Calculated properties

- ordered HfSe$_{1.25}$S$_{0.75}$ (Pm), ordering with Pm symmetry, 50% of pairs unlike: optB86b-vdW (remark: doubtful: it includes the strain energy of another functional's geometry) energy relative to the Pm order with 54% unlike pairs 0.488 meV/atom